{"compound": "CsInO2", "space_group": "I-42d", "method": "r2SCAN+rVV10", "volume [Å³/atom]": 20.5}
{"compound": "NaFe2Al6Si3", "space_group": "P6/mmm", "method": "PBE", "volume [Å³/atom]": 16.3}